crystal & theory & remark & electron barrier [eV] & hole barrier [eV] \\
\hline
NiBi2 on CdSe(0001) & r2SCAN with HSE06 band edges & this method failed its lab check & 0.11 & 1.31 \\